Simulation summary

| compound | symmetry | case | theory | result |
|---|---|---|---|---|
| Cd2OSe | Pnma | - | DFT (r2SCAN) | heat of formation -0.89 eV/atom |
| LiCaSb | P4/nmm | - | DFT (r2SCAN) | directional harmonic mean hole mass ⟨1/m_h*⟩⁻¹ 0.302 m0 |
| SnPb4SeTe4 | C2/m, No. 12 | +2% strain along [001], no Poisson relaxation | hybrid DFT (HSE06) | average nearest-neighbor distance 3.170 Å; minimum first-shell coordination distance d_min of Sn 3.195 Å; maximum distance from Sn to its first-shell neighbors 3.196 Å |
| La3YPSbBi2 | Pm, No. 6 | - | DFT-PBEsol | heat of formation -1.19 eV/atom |